Simulation summary

thermal Ru ALD on Ru(10-15) using (ethylbenzene)(1,3-butadiene)Ru(0) and H2O, doses: 10 Pa for 2 s then 100 Pa for 10 s, with 5 s purges, PhEt: ethylbenzene by a mean-field microkinetic model on rev-vdW-DF2 (worse than guessing on published processes) (remark: this model missed its lab check; every site acts as a step edge in the model; the precursor already loosens a ligand as it lands; the model has no sink for the precursor's carbon, so any that stays limits growth; rests on which adsorbates are assumed to crowd each other; the precursor may go on decomposing, so the real window may end far lower; the film may be impure; by-products leave only because the model's crowding weakens their binding) => low-temperature edge of the ALD window for temperatures scanned from 50 to 400 °C 175 °C